Calculated properties

| Formula | Symmetry | Functional | Remark | Highest zone-center phonon frequency [cm-1] |
|---|---|---|---|---|
| L12 CuPd3 | - | r2SCAN | without LO-TO splitting | 229 |
| GaO | Imm2 | r2SCAN | without LO-TO splitting | 645 |